Calculated properties

MoCo8 (space group I4/mmm)
functional: r2SCAN meta-GGA
field gradient Vzz (Mo): -4.28 ×10²¹ V/m²
field gradient's asymmetry (Mo): 0.00
quadrupole coupling size (Mo): 2.28 MHz
highest NQR line (Mo): 0.684 MHz

RbBiCu2F8 (space group I422)
functional: r2SCAN+U
field gradient Vzz (Rb): 5.73 ×10²¹ V/m²
field gradient's asymmetry (Rb): 0.00
quadrupole coupling size (Rb): 18.5 MHz
highest NQR line (Rb): 9.24 MHz
field gradient Vzz (Bi): 2.69 ×10²¹ V/m²
field gradient's asymmetry (Bi): 0.00

SrVHO2 (space group P4/mmm)
functional: r2SCAN meta-GGA
field gradient Vzz (Sr): -3.29 ×10²¹ V/m²
field gradient's asymmetry (Sr): 0.00
quadrupole coupling size (Sr): 24.2 MHz
highest NQR line (Sr): 4.04 MHz
field gradient Vzz (V): -3.45 ×10²¹ V/m²
field gradient's asymmetry (V): 0.00

Fr2PSe5 (space group P-1)
functional: r2SCAN+rVV10
field gradient Vzz (P): 3.26 ×10²¹ V/m²
field gradient's asymmetry (P): 0.45

Sc4C2PS (space group P-6m2)
functional: r2SCAN meta-GGA
field gradient Vzz (C): 0.03 ×10²¹ V/m²
field gradient Vzz (P): -8.86 ×10²¹ V/m²
field gradient's asymmetry (P): 0.00
field gradient Vzz (S): 2.10 ×10²¹ V/m²
field gradient's asymmetry (S): 0.00
quadrupole coupling size (S): 3.52 MHz

KBe2B3O7 (space group C2/c)
functional: r2SCAN meta-GGA
field gradient Vzz (K): 2.11 ×10²¹ V/m²
field gradient's asymmetry (K): 0.22
quadrupole coupling size (K): 3.07 MHz
highest NQR line (K): 1.55 MHz
field gradient Vzz (Be): -0.33 ×10²¹ V/m²
field gradient's asymmetry (Be): 0.24

C15H11NO2S6 (space group P-1)
functional: r2SCAN+rVV10
field gradient Vzz (N): -9.81 ×10²¹ V/m²
field gradient's asymmetry (N): 0.35
quadrupole coupling size (N): 4.85 MHz
highest NQR line (N): 4.06 MHz

C26H39Cl2N2O4Sc (space group C2)
functional: r2SCAN+rVV10
field gradient Vzz (N): 4.58 ×10²¹ V/m²
field gradient's asymmetry (N): 0.86
quadrupole coupling size (N): 2.26 MHz
highest NQR line (N): 2.19 MHz
field gradient Vzz (Sc): 2.76 ×10²¹ V/m²
field gradient's asymmetry (Sc): 0.85